DFT results

| Formula | Space group | System | Functional | Remark | Isotropic ¹⁷O hyperfine constant A_iso [MHz] | ¹⁷O anisotropic hfi parameter (A∥ − a)/2 [MHz] | C_Q(¹⁷O) [MHz] | Site spin magnetisation (Voronoi-cell integration) [electrons] |
|---|---|---|---|---|---|---|---|---|
| monoclinic HfO2 | P21/c | Ba on Hf's site next to interstitial F, charge 0, spin 1/2, about C1 symmetry, nucleus: O with 3 Hf at 2.06 to 2.18 Å and 1 Ba at 2.52 Å, 4.79 Å from the atom with the most spin | DD-PBE0 on HSE06 geometries | a lower, rearranged state exists | -5.04 | -2.55 | 0.41 | 0.015 |